Simulation summary

| Compound | Space group | Method | Result |
|---|---|---|---|
| In₂Se | P-3m1 | DFT-PBEsol | elastic stiffness coefficient c13 33.24 GPa; elastic stiffness coefficient c33 61.50 GPa; elastic stiffness coefficient c44 27.88 GPa; Voigt-Reuss-Hill Poisson ratio ν_VRH 0.297; longitudinal wave velocity of the polycrystalline aggregate 3.032 km s⁻¹; v_t (polycrystal) 1.630 km s⁻¹ |
| HfTiWPd | P4mm | DFT-PBEsol | elastic stiffness coefficient c13 134.1 GPa; elastic stiffness coefficient c33 259.5 GPa; elastic stiffness coefficient c44 68.89 GPa; direction-averaged Drude plasma frequency 4.646 eV; ω_p (basal plane) 5.025 eV; free-carrier plasma energy in the c direction 3.776 eV |
| ScRhIr₂ | P4/mmm | optB88-vdW | elastic stiffness coefficient c13 182.9 GPa; elastic stiffness coefficient c33 312.4 GPa; elastic stiffness coefficient c44 149.6 GPa; Voigt-Reuss-Hill Poisson ratio ν_VRH 0.293; longitudinal wave velocity of the polycrystalline aggregate 5.086 km s⁻¹; v_t (polycrystal) 2.753 km s⁻¹ |
| ZrAuZn | I4mm | DFT-r2SCAN | elastic stiffness coefficient c13 118.5 GPa; elastic stiffness coefficient c33 154.7 GPa; elastic stiffness coefficient c44 68.77 GPa; direction-averaged Drude plasma frequency 5.220 eV; ω_p (basal plane) 5.280 eV; free-carrier plasma energy in the c direction 5.096 eV |
| MgZn3S2Te2 | R3m | DFT-PBEsol | elastic stiffness coefficient c13 33.31 GPa; elastic stiffness coefficient c33 109.6 GPa; elastic stiffness coefficient c44 13.38 GPa; Voigt-Reuss-Hill Poisson ratio ν_VRH 0.333; longitudinal wave velocity of the polycrystalline aggregate 4.205 km s⁻¹; v_t (polycrystal) 2.104 km s⁻¹ |
| Cs₂HgSiSe₄ | I-42m | DFT-PBEsol | elastic stiffness coefficient c13 7.35 GPa; elastic stiffness coefficient c33 77.40 GPa; elastic stiffness coefficient c44 4.82 GPa; Voigt-Reuss-Hill Poisson ratio ν_VRH 0.325; longitudinal wave velocity of the polycrystalline aggregate 2.469 km s⁻¹; v_t (polycrystal) 1.257 km s⁻¹ |
| CaZn₅O₆ | P31m | DFT-PBEsol | elastic stiffness coefficient c13 102.8 GPa; elastic stiffness coefficient c33 173.7 GPa; elastic stiffness coefficient c44 33.03 GPa; Voigt-Reuss-Hill Poisson ratio ν_VRH 0.380; longitudinal wave velocity of the polycrystalline aggregate 5.853 km s⁻¹; v_t (polycrystal) 2.573 km s⁻¹ |
| CsKS | P4/nmm | DFT-PBEsol | elastic stiffness coefficient c13 15.01 GPa; elastic stiffness coefficient c33 33.25 GPa; elastic stiffness coefficient c44 6.38 GPa; Voigt-Reuss-Hill Poisson ratio ν_VRH 0.315; longitudinal wave velocity of the polycrystalline aggregate 2.961 km s⁻¹; v_t (polycrystal) 1.539 km s⁻¹ |
| Bi₂S₂Te | C2/m | rev-vdW-DF2 | elastic stiffness coefficient c13 25.04 GPa; elastic stiffness coefficient c33 44.46 GPa; elastic stiffness coefficient c44 28.86 GPa; Voigt-Reuss-Hill Poisson ratio ν_VRH 0.256 |
| Al₃P₂As | I-4m2 | DFT (LDA) | elastic stiffness coefficient c13 62.34 GPa; elastic stiffness coefficient c33 125.6 GPa; elastic stiffness coefficient c44 60.70 GPa; Voigt-Reuss-Hill Poisson ratio ν_VRH 0.263; Vickers hardness predicted by an empirical model 7.109 GPa; longitudinal wave velocity of the polycrystalline aggregate 7.102 km s⁻¹ |
| AgScSe₂ | I-42d | DFT-PBEsol | elastic stiffness coefficient c13 53.52 GPa; elastic stiffness coefficient c33 66.48 GPa; elastic stiffness coefficient c44 7.75 GPa; Voigt-Reuss-Hill Poisson ratio ν_VRH 0.442; longitudinal wave velocity of the polycrystalline aggregate 3.634 km s⁻¹; v_t (polycrystal) 1.172 km s⁻¹ |
| Li₂MgZnAs₂ | P-4m2 | DFT-PBEsol | elastic stiffness coefficient c13 19.45 GPa; elastic stiffness coefficient c33 86.04 GPa; elastic stiffness coefficient c44 16.83 GPa; Voigt-Reuss-Hill Poisson ratio ν_VRH 0.272; longitudinal wave velocity of the polycrystalline aggregate 4.354 km s⁻¹; v_t (polycrystal) 2.436 km s⁻¹ |
| TaIrPdNi | I-4m2 | DFT-PBEsol | elastic stiffness coefficient c13 224.8 GPa; elastic stiffness coefficient c33 400.4 GPa; elastic stiffness coefficient c44 143.1 GPa; Voigt-Reuss-Hill Poisson ratio ν_VRH 0.316; longitudinal wave velocity of the polycrystalline aggregate 5.172 km s⁻¹; v_t (polycrystal) 2.685 km s⁻¹ |
| Hg2Zn3S5 | R3m | DFT (LDA) | elastic stiffness coefficient c13 54.20 GPa; elastic stiffness coefficient c33 142.1 GPa; elastic stiffness coefficient c44 22.58 GPa; Voigt-Reuss-Hill Poisson ratio ν_VRH 0.348; longitudinal wave velocity of the polycrystalline aggregate 4.263 km s⁻¹; v_t (polycrystal) 2.058 km s⁻¹ |
| CaMnAs | P4/nmm | rVV10 | elastic stiffness coefficient c13 37.75 GPa; elastic stiffness coefficient c33 70.96 GPa; elastic stiffness coefficient c44 46.24 GPa; maximum atom-resolved spin moment 2.049 μ_B; Voigt-Reuss-Hill Poisson ratio ν_VRH 0.219 |
| SrCa2Se3 | P-3m1 | DFT (LDA) | elastic stiffness coefficient c13 37.67 GPa; elastic stiffness coefficient c33 90.16 GPa; elastic stiffness coefficient c44 45.17 GPa; Voigt-Reuss-Hill Poisson ratio ν_VRH 0.237; longitudinal wave velocity of the polycrystalline aggregate 4.839 km s⁻¹; v_t (polycrystal) 2.841 km s⁻¹ |
| CaLaSe₂ | P4/mmm | DFT-PBEsol | elastic stiffness coefficient c13 17.76 GPa; elastic stiffness coefficient c33 156.1 GPa; elastic stiffness coefficient c44 22.64 GPa; Voigt-Reuss-Hill Poisson ratio ν_VRH 0.264; longitudinal wave velocity of the polycrystalline aggregate 4.647 km s⁻¹; v_t (polycrystal) 2.631 km s⁻¹ |
| Cs₂RuClBr₅ | I4mm | DFT-PBEsol | elastic stiffness coefficient c13 8.83 GPa; elastic stiffness coefficient c33 18.05 GPa; elastic stiffness coefficient c44 7.72 GPa; maximum atom-resolved spin moment 1.297 μ_B; Voigt-Reuss-Hill Poisson ratio ν_VRH 0.277; longitudinal wave velocity of the polycrystalline aggregate 2.082 km s⁻¹ |
| TiTeHI | R3m | DFT (LDA) | elastic stiffness coefficient c13 11.49 GPa; elastic stiffness coefficient c33 41.35 GPa; elastic stiffness coefficient c44 10.75 GPa; Voigt-Reuss-Hill Poisson ratio ν_VRH 0.248 |
| YNiP₂ | I-4m2 | DFT-HSE06 | elastic stiffness coefficient c13 76.91 GPa; elastic stiffness coefficient c33 230.1 GPa; elastic stiffness coefficient c44 102.3 GPa; Voigt-Reuss-Hill Poisson ratio ν_VRH 0.224; longitudinal wave velocity of the polycrystalline aggregate 6.778 km s⁻¹; v_t (polycrystal) 4.041 km s⁻¹ |
| Co₂NiCdN | P4/mmm | DFT-PBEsol | elastic stiffness coefficient c13 154.5 GPa; elastic stiffness coefficient c33 331.8 GPa; elastic stiffness coefficient c44 80.78 GPa; maximum atom-resolved spin moment 0.830 μ_B; Voigt-Reuss-Hill Poisson ratio ν_VRH 0.313; longitudinal wave velocity of the polycrystalline aggregate 5.910 km s⁻¹ |
| ScZrCu₂ | P4mm | DFT-HSE06 | elastic stiffness coefficient c13 77.71 GPa; elastic stiffness coefficient c33 139.1 GPa; elastic stiffness coefficient c44 55.39 GPa; Voigt-Reuss-Hill Poisson ratio ν_VRH 0.310; longitudinal wave velocity of the polycrystalline aggregate 4.940 km s⁻¹; v_t (polycrystal) 2.590 km s⁻¹ |
| CuSnTe₂ | R-3m | DFT-PBEsol | elastic stiffness coefficient c13 52.54 GPa; elastic stiffness coefficient c33 98.99 GPa; elastic stiffness coefficient c44 34.63 GPa; direction-averaged Drude plasma frequency 5.383 eV; ω_p (basal plane) 5.240 eV; free-carrier plasma energy in the c direction 5.659 eV |
| VRuCo₂ | P4/mmm | HSE12s | elastic stiffness coefficient c13 196.6 GPa; elastic stiffness coefficient c33 421.2 GPa; elastic stiffness coefficient c44 197.8 GPa; Voigt-Reuss-Hill Poisson ratio ν_VRH 0.269; longitudinal wave velocity of the polycrystalline aggregate 7.034 km s⁻¹; v_t (polycrystal) 3.954 km s⁻¹ |